Computed values

r²SCAN ΔSCF predicts that an In atom (with a share of the trapped electrons; neighbours O at 2.16, 2.23, 2.25, 2.41 and 2.43 Å; nearest metal Zn at 2.91 Å; 1.75 Å from the defect) at an O vacancy holding one H (charge -1; as H on metal; the missing O was bonded to 3 In; nearest metals In at 1.7 Å, In at 1.7 Å, In at 2.2 Å, Zn at 3.1 Å and Zn at 3.3 Å) in reduced-density amorphous InGaZnO₄ (ρ = 4.75 g cm⁻³) (remark: not checked against measurements; a learned potential made the glass; it may ionize in a larger cell; metals trap two of the electrons, and in HSE06 such forms are almost never as stable as charge +1; without the cell's charged background, about 0.2 eV higher per unit of positive charge) has an In 3d core-level shift (CLS) from the mean In binding energy in the pristine film of -0.49 eV.

HISS predicts that interstitial hydrogen near the interface of SiO₂ with Si₀.₇₅Ge₀.₂₅(110) pseudomorphically strained to Si (9.5 Å into the Si0.75Ge0.25 from interface 2, bonded to 2 Si at charge +1, bonded to 1 Si at charge -1, Fermi level at the VBM of Si0.75Ge0.25, against H2 molecules) (remark: one site in one model; not checked against measurements) has an E^f (q = +1) of 0.95 eV, an E^f (q = 0) of 1.93 eV and an E^f (q = -1) of 2.42 eV.

TASK on r²SCAN geometries predicts that AlP (F-43m) with C on 3.12% of the P sites (7.6×10²⁰ cm⁻³) (periodic array of neutral dopants, at the undoped r2SCAN lattice, no spin-orbit coupling) (remark: the same calculation in HSE06 missed its lab check) has a computed hole-induced band gap change in the pristine host (jellium model, equal carrier density) of 0.030 eV, an optical mass m_opt with the acceptors replaced by host atoms and jellium at the same hole count of 0.633 mₑ and a bare plasma frequency ω_p of the pristine host at equal hole density in a uniform neutralising background of 1.29 eV.

r2SCAN predicts that heavily vanadium-doped SiGe (F-43m, 1.5×10²¹ dopant atoms/cm³ on 6.25% of the silicon sites) (ordered alloy, periodic array of neutral dopants, at the undoped r2SCAN lattice) (remark: not checked against measurements) has an average linear lattice strain if the cell were allowed to relax of 0.315 %, a linear lattice dilation per unit dopant density of 2.15 Å³ and a computed band gap change due to dopant-induced lattice strain alone of 0.015 eV.

PBEsol on HSE06 geometries gives a titanium–beryllium defect pair (TiAl–BeAl) in wurtzite aluminum nitride (charge +1, spin 1/2, about Cs symmetry) a N↑ − N↓ summed over all Al atoms of 0.02 electrons, a N↑ − N↓ summed over all Be atoms of 0.01 electrons, a N↑ − N↓ summed over all N atoms of 0.96 electrons and a N↑ − N↓ summed over all Ti atoms of 0.01 electrons.

LDA predicts that the polar o-phase of ZrO₂ (Pca2₁) ((011) film at -2% biaxial strain, uniform polarization reversal with oxygen crossing the cation planes, through Pbcm) (remark: not checked against measurements) has an energy barrier for polarization reversal of 126.4 meV per formula unit and a switched charge density along c divided by two (P_s) of 65.1 μC/cm².

r²SCAN+rVV10 predicts that one Ti adatom on strained Ag(111) (ε_xx = ε_yy = +1.5%) (remark: not checked against measurements) has an adatom migration barrier for hopping in the most favourable direction of 0.027 eV.

LAK on r²SCAN geometries predicts that an In atom (neighbours O at 2.07, 2.07, 2.12, 2.13 and 2.19 Å; nearest metal Zn at 2.92 Å; 2.51 Å from the defect) at interstitial H (charge +1; as a hydroxyl; nearest metals Ga at 2.5 Å, In at 2.5 Å, Ga at 2.8 Å, Zn at 2.9 Å and In at 2.9 Å) in amorphous oxide with a metal composition of In:Ga:Zn = 2:1:3 (remark: such values missed their lab check, which had only other elements; a learned potential made the glass) has a quadrupole coupling constant C_Q of ¹¹⁵In of 267 MHz and an asymmetry η_Q of the quadrupole coupling tensor of 0.19.

rev-vdW-DF2//r²SCAN+rVV10 predicts that the removal of one surface atom as GeF(g) on H-terminated Ge(100)-(2×1), one H per dimer atom, after substituting F for 0.8 H per nm² (1.28 nm² cell) (remark: not checked against measurements; an upper bound) has a minimum removal energy over the sites sampled, any ligands coming from the surface of 4.28 eV.

HSE06 predicts that a vacancy–carbon defect pair (VN–CN) in zinc-blende boron nitride (charge -1, spin 1/2, about Cs symmetry, nucleus: B with 4 N at 1.55 to 1.56 Å, 2.52 Å from the atom with the most spin, mean of 2 alike) (remark: in a test radical the isotropic part was over 25% off the all-electron value) has an isotropic ¹¹B hyperfine coupling constant of 11.0 MHz and an A_dip(¹¹B) (A∥ = A_iso + 2A_dip) of 1.25 MHz.

DD-PBE0 on HSE06 geometries gives a vacancy–silicon defect pair (VO–SiHf) in polar orthorhombic hafnia [Pca2₁] (charge +1, spin 1/2, on the O site with 4 Hf at a mean 2.18 Å, about C1 symmetry, nucleus: Hf with 6 O at 2.03 to 2.23 Å, 3.48 Å from the atom with the most spin) (remark: the electron may be partly the host's own) a N↑ − N↓ in the atom's Voronoi cell of 0.204 electrons.

r²SCAN+rVV10//rev-vdW-DF2 predicts that Al(C2H5)3 adsorbed on Al/Cu-terminated η2-CuAl(001) (axes b < c < a) (remark: the same calculation in rev-vdW-DF2 missed its lab check on binding energies; some starts fell apart, so it may be short-lived) has an adsorption free energy in the harmonic approximation at 200 °C and 10 Pa of -0.29 eV, an adsorption free energy in the harmonic approximation at 300 °C and 10 Pa of 0.00 eV and an adsorption free energy in the harmonic approximation at 400 °C and 10 Pa of 0.29 eV.

RPBE//rev-vdW-DF2 predicts that (CH₃)₃CNH₂(ads) → CH₃C(CH₂)(CH₃)NH₂(ads) + H(ads) on Mo(110) at an I precoverage of 5.3 nm⁻² (1.12 nm² cell) (remark: the reactant is unbound in this method, so this means little) has an intrinsic activation energy of the surface step, from the adsorbed reactant of 1.36 eV.

r²SCAN+rVV10 on rev-vdW-DF2 geometries gives an ordered monolayer of the phosphonic acid C8H19O3P (R-PO(OH)2 → RPO3* + H2, R = octyl) on pristine (111) facet of Rh (3.22 molecules per nm², 1 per cell) (remark: this kind of calculation missed its lab check; such changes were mostly too negative) a WF shift vs. uncoated substrate of -0.69 eV.

HSE06 at r²SCAN's lattice predicts that N on O's site next to Y on Hf's site in HfZrO4 [Pc] (polar orthorhombic phase, Hf and Zr in alternate (001) planes, charge 0, at a 3-fold site of O, C1 symmetry, local vibrational mode: the only one, an asymmetric O-N-Zr stretch) (remark: its lab check passed, but had no case like this; may lie within the host's longitudinal optical band) has a harmonic frequency of 886 cm⁻¹.

r2SCAN gives a near-interfacial V_Ge center in a GeO₂-on-Ge(001) stack (2.1 Å into the Ge from interface 1, at a site bonded to 4 Ge) (remark: one site in one model; the defect moves or rebonds away from this site; includes a wider rearrangement of the stack; not converged with the cell's size; the same calculation in HSE06 missed its lab check) an effective correlation energy U_eff at charge state 0 of 0.69 eV, an effective correlation energy U_eff at charge state -1 of 0.20 eV and an effective correlation energy U_eff at charge state -2 of 1.16 eV.

r²SCAN+rVV10 predicts that a free-standing (010) film of 10 cation layers cut from β (C2/m) Ga2O3 (indexed on a 12.2 × 3.0 × 5.8 Å cell, with 2 H2O taken up on each face per 69 Å² cell) (remark: not checked against measurements; sensitive to the arrangement of H) has a cation interlayer distance d_1,2, counted from the higher-vacuum-level face of 1.636 Å, a cation interlayer distance d_2,3, counted from the higher-vacuum-level face of 1.471 Å, a cation interlayer distance d_3,4, counted from the higher-vacuum-level face of 1.552 Å, a cation interlayer distance d_4,5, counted from the higher-vacuum-level face of 1.508 Å, a cation interlayer distance d_5,6, counted from the higher-vacuum-level face of 1.520 Å and a cation interlayer distance d_6,7, counted from the higher-vacuum-level face of 1.534 Å.

binary-encounter-Bethe (BEB) theory on G0W0 levels//ωB97X-D3(BJ) gives gaseous LaCl3(PH3) (name: trichloro(phosphine)lanthanum) (remark: not checked against measurements) a Maxwellian electron-impact ionization rate coefficient at T_e = 2 eV of 5.7e-16 m³/s, a Maxwellian electron-impact ionization rate coefficient at T_e = 3 eV of 5e-15 m³/s, a Maxwellian electron-impact ionization rate coefficient at T_e = 5 eV of 3.3e-14 m³/s and a Maxwellian electron-impact ionization rate coefficient at T_e = 10 eV of 1.6e-13 m³/s.

r²SCAN-D4//ωB97X-D3(BJ) predicts that the gas-phase dissociative electron attachment e⁻ + Hf(OMe)4(SMe2) → Hf(OMe)3(SMe2) + OCH3⁻ (remark: not checked against measurements) has a thermochemical threshold E_th(0 K) of 3.47 eV.

r²SCAN on HSE06 geometries gives Al on C's site next to Mg on C's site in C [Fd-3m] (charge +1, spin 1, about C3v symmetry, nucleus: C with 3 C at 1.49 to 1.51 Å and 1 Mg at 1.99 Å, with the most spin, mean of 3 alike) (remark: in a test radical the isotropic part was over 25% off the all-electron value) a ¹³C isotropic hyperfine parameter a_iso of 58.5 MHz and a ¹³C anisotropic hyperfine parameter b (A∥ = a + 2b) of 25.0 MHz.

r²SCAN with half a core hole gives an O atom (neighbours In at 2.07 Å (which has 5 O), In at 2.10 Å (5 O), In at 2.12 Å (6 O), Zn at 2.19 Å (4 O)) in amorphous indium-zinc oxide (5:1 In:Zn) (defect-free, quenched sample 4, 1 eV broadening, energy scale calibrated to ZnO's measured peak) (remark: not checked against measurements; a learned potential made the glass) an O K-edge XAS peak cross-section (1st of 3 peaks) of 1.01 Mb, a peak absorption cross section at the oxygen K edge (2nd peak out of 3) of 0.69 Mb and an O K-edge XAS peak height (absolute cross section, 3rd of 3 peaks) of 0.46 Mb.

HSE06-D3(BJ)//r²SCAN+rVV10 gives the reaction O-ZnMe* + NH3 → O-Zn(NH2)* + CH4 (co-reactant's ligand exchange; following O-H* + ZnMe2 → O-ZnMe* + CH4; the grafted Zn is bonded to one O of the surface) on α-cristobalite SiO2(101) with 4.9 single silanols per nm² (1.63 nm² cell) a computed HOMO–LUMO gap of the thin slab before reaction (including surface states) of 6.36 eV, a slab HOMO energy vs. vacuum before reaction of -7.76 eV, an E_LUMO − E_vac of the slab before reaction of -1.40 eV, a computed energy gap of the reacted thin slab including surface states once any gaseous product has left of 5.33 eV, a top of the slab's occupied states referenced to vacuum after the step once any gaseous product has left of -6.81 eV and an energy of the slab's lowest unoccupied state relative to the vacuum level after reaction and removal of any gas-phase product of -1.48 eV.

optB86b-vdW on r²SCAN geometries gives vacancy-mediated yttrium diffusion in molybdenum disilicide [I4/mmm] (on Mo's site, paired with a vacancy of Mo, rich limits set by the pure elements or spontaneous vacancies, ignoring other compounds) (remark: the same calculation in r2SCAN missed its lab check; may not be converged with the cell's size; an upper bound; diffusion in real samples may be far faster) an activation energy for diffusion including vacancy formation in the molybdenum-rich limit of 8.77 eV and an activation energy for diffusion including vacancy formation in the silicon-rich limit of 7.39 eV.

rev-vdW-DF2 gives CH₃CH₂OH on Ru(0001) with 0.6 p-cymene nm⁻² preadsorbed (1.59 nm² cell, cymene: p-cymene) (remark: this method missed its lab check on clean surfaces; the clean surface's cell may differ in width) an adsorption energy relative to that on the clean surface (positive = destabilized) of 0.09 eV.